Calculated properties

* Hf2Ge [#140]: DFT-PBEsol ΔE_f -0.72 eV per atom
* TaZr2S6 [#12], 2D sheet, 1L nanosheet: r2SCAN+D3(BJ) ΔE_f -1.56 eV per atom
* AlAu4Mg2Sr [#166]: MACE-MPA-0 (machine-learned potential) ΔE_f -0.57 eV per atom
* Mo3S5Te [#8], 2D sheet, 1L nanosheet: r2SCAN+SOC (remark: doubtful: it includes the strain energy of another functional's geometry) ΔE_f -0.84 eV per atom
* Zn3Mg2S5 [#5]: hybrid DFT (HSE06) ΔE_f -1.21 eV per atom
* tetragonal indium(III) sulfide: DFT-PBEsol ΔE_f -0.60 eV per atom; vs lab value: formation enthalpy -355.6 kJ/mol (298 K)
* Au3Yb [#59]: hybrid DFT (HSE06) (remark: doubtful: it includes the strain energy of another functional's geometry) ΔE_f -0.49 eV per atom
* InZn6Sr2 [#164]: SevenNet-l3i5 (machine-learned potential) ΔE_f -0.24 eV per atom
* Ca4Al3GaO10 [Cm]: DFT-PBEsol ΔE_f -2.99 eV per atom
* Pd2TiZr [#123]: r2SCAN-L (remark: doubtful: it includes the strain energy of another functional's geometry) ΔE_f -0.51 eV per atom
* Sc7Ge2Te2 [Imm2]: BEEF-vdW (remark: doubtful: it includes the strain energy of another functional's geometry) ΔE_f -0.77 eV per atom
* Ag2Nb3Se6Te [Amm2]: DFT (r2SCAN) ΔE_f -0.75 eV per atom
* BaSrLa8Mg2 [I4/mmm]: hybrid DFT (HSE06) (remark: doubtful: it includes the strain energy of another functional's geometry) ΔE_f 0.00 eV per atom
* ZnAcAsO [#129]: DFT (r2SCAN) ΔE_f -2.09 eV per atom
* Ga2Sr3As4 [#12]: rMS-RPBEl (remark: doubtful: it includes the strain energy of another functional's geometry) ΔE_f -0.83 eV per atom
* HfAg2BaSe4 [#23]: hybrid DFT (HSE06) ΔE_f -1.19 eV per atom
* Bi5SbTe2S7 [#8]: r2SCAN+D3(BJ) ΔE_f -0.41 eV per atom
* Be3Se2S [C2/m]: rev-vdW-DF2 ΔE_f -0.85 eV per atom
* PdLa4PS2 [#10]: PET-OMAD-S (machine-learned potential) ΔE_f -1.62 eV per atom
* Cd2BaRb2Se2S2 [#8]: DFT-PBEsol ΔE_f -1.15 eV per atom
* YCoRuGe2 [I-4m2]: DFT-PBEsol ΔE_f -0.67 eV per atom
* Ir2Ca5SrO12 [#1]: DFT (r2SCAN) ΔE_f -2.35 eV per atom
* corundum-type indium(III) oxide: DFT (r2SCAN) ΔE_f -1.86 eV per atom; vs lab value: formation enthalpy -925.92 kJ/mol (α, 298 K)
* YPt5Al2 [I4/mmm]: DFT-PBEsol ΔE_f -1.07 eV per atom
* PtNi4Rh3Ag [#8]: r2SCAN+rVV10 (remark: doubtful: it includes the strain energy of another functional's geometry) ΔE_f 0.10 eV per atom
* Au4PtCr3 [#65]: DFT (r2SCAN) (remark: not the ground state) ΔE_f -0.04 eV per atom
* LaYGeSe [R3m]: WC (remark: doubtful: it includes the strain energy of another functional's geometry) ΔE_f -1.44 eV per atom
* InHg2AgSe3S [#8]: mBEEF ΔE_f -0.34 eV per atom
* In2SeS [#44], 2D sheet, 1L nanosheet: rVV10 ΔE_f -0.48 eV per atom
* AuAg5Ge2 [#38]: DFT-PBEsol ΔE_f 0.05 eV per atom
* ZrHfSbAs [#187]: r2SCAN+SOC (remark: doubtful: it includes the strain energy of another functional's geometry) ΔE_f -1.04 eV per atom
* In6NP3As2 [Cm]: DFT (LDA) (remark: doubtful: it includes the strain energy of another functional's geometry) ΔE_f -0.14 eV per atom